Computed values

gaseous GeCl2(NEt2)⁺ (singlet, cation of: dichloro(diethylamido)germanium) was studied in ωB97X-D3(BJ) (remark: the ion is at best metastable), where its distance from the germanium centre to a ligand chlorine atom equals 2.056 angstrom, its Ge–N separation equals 1.726 angstrom, its angle subtended at Ge by two Cl atoms equals 118 deg and its Cl-Ge-N bond angle equals 121 deg.

Within ωB97X-D3(BJ), gaseous GeCl(OH) (name: chloro(hydroxo)germanium) is found to have a Ge–Cl separation of 2.205 angstrom, a Ge–O separation of 1.771 angstrom and a Cl-Ge-O bond angle of 98 deg.

gaseous GeClBr3 (name: tribromochlorogermane) was studied in ωB97X-D3(BJ), where its Ge–Cl separation equals 2.116 angstrom, its distance from the germanium centre to a ligand bromine atom equals 2.260 angstrom, its angle subtended at Ge by two Br atoms equals 110 deg and its Br-Ge-Cl bond angle equals 109 deg.

gaseous GeCl3⁻ (singlet, anion of: trichlorogermyl radical) was studied in ωB97X-D3(BJ), where its distance from the germanium centre to a ligand chlorine atom equals 2.289 angstrom and its angle subtended at Ge by two Cl atoms equals 97 deg.

the first transition state in the aqueous cleavage of the Ge-Cl bond of Ge(OH)3-Cl by acid hydrolysis with H3O⁺ (3 further explicit waters, etchant at 1 mol/L, associative path; at this point: Ge-O forms) was studied in B3LYP-D4/C-PCM, where its interatomic distance r(Ge-Cl) for the bond to the departing group equals 2.173 angstrom, its imaginary frequency magnitude equals 63 cm^-1, its Ge···O distance for the bond being formed equals 2.665 angstrom and its angle between the forming bond and the leaving-group bond equals 175 deg.

gaseous GeCl(NMe2)2⁺ (singlet, cation of: chlorobis(dimethylamido)germanium) was studied in ωB97X-D3(BJ), where its Ge–Cl separation equals 2.072 angstrom, its distance from the germanium centre to a ligand nitrogen atom equals 1.743 angstrom, its Cl-Ge-N bond angle equals 117 deg and its angle subtended at Ge by two N atoms equals 127 deg.

the third transition state in the aqueous cleavage of the Ge-Cl bond of Ge(OH)3-Cl by OH⁻ (3 further explicit waters, etchant at 1 mol/L, associative path; at this point: Ge-Cl breaks and 2 H transfers) was studied in B3LYP-D4/C-PCM, where its interatomic distance r(Ge-Cl) for the bond to the departing group equals 2.382 angstrom and its imaginary frequency magnitude equals 927 cm^-1.

gaseous GeCl2(NEt2) (name: dichloro(diethylamido)germanium) was studied in ωB97X-D3(BJ), where its distance from the germanium centre to a ligand chlorine atom equals 2.170 angstrom, its Ge–N separation equals 1.826 angstrom, its angle subtended at Ge by two Cl atoms equals 108 deg, its minimum bond angle θ(Cl–Ge–N) equals 105 deg and its widest angle at germanium between Ge–Cl and Ge–N bonds equals 106 deg.

Within ωB97X-D3(BJ), the transition state for formation of GeCl3SiH3 and HCl from GeCl4 and SiH4 by homogeneous vapor-phase silylation (via the spin-singlet route) is found to have a distance between the Ge and Cl atoms of the bond being broken of 2.55 angstrom, a bond order (Mayer) of the Ge–Cl bond undergoing cleavage of 0.52, a distance between the H and Si atoms of the bond being broken of 1.75 angstrom, a bond order (Mayer) of the H–Si bond undergoing cleavage of 0.35, an incipient Ge–Si bond distance of 2.67 angstrom and a MBO(Ge···Si) for the bond being formed of 0.48.

Within PBE0-D3(BJ), gaseous GeCl3(SH) is found to have a R(Ge-Cl), central atom-ligand of 2.121 angstrom, a R(Ge-S), central atom-ligand of 2.184 angstrom, an IAO partial charge of the central Ge atom of 0.95 e and a q_Bader(Ge), central atom of 1.85 e.

Within ωB97X-D3(BJ), gaseous GeCl4 (name: germanium tetrachloride) is found to have a distance from the germanium centre to a ligand chlorine atom of 2.108 angstrom, a narrowest Cl–Ge–Cl angle of 109 deg and a largest ∠Cl–Ge–Cl of 110 deg.

Within ωB97X-D3(BJ), gaseous GeCl2⁻ (doublet, anion of: germanium dichloride) is found to have a distance from the germanium centre to a ligand chlorine atom of 2.314 angstrom and an angle subtended at Ge by two Cl atoms of 98 deg.